DFT results

According to r2SCAN, Hf4SnC2Sb (P-6m2) has a mean Bader charge (Hf) of 1.67 e, a mean Bader charge (Sn) of -1.00 e, a mean Bader charge (C) of -2.28 e and a mean Bader charge (Sb) of -1.09 e.